Task: estimate the PBEsol+D3(BJ) result for orthorhombic BeCd3Se2Te2 (space group Fmm2) (remark: doubtful).
Answer: average high-frequency dielectric constant 8.387 and zero-frequency electronic refractive index (directional average) 2.896

Q: What does r2SCAN+D4+SOC give for tetragonal Mg2CuAlSe4 (space group I-42m)?
A: The directionally averaged hole effective mass (harmonic mean) is 0.862 m_e.

Q: What does RS-DDH give for hexagonal NaSrAt3 (space group P6_3/mmc) (P = 3 GPa)?
A: The calculated E_g (direct) is 2.912 eV.

Task: estimate the SevenNet-0 (machine-learned potential) result for tetragonal HfTiAl2 (space group P4/mmm).
Answer: cell volume per atom 17.6 Å³/atom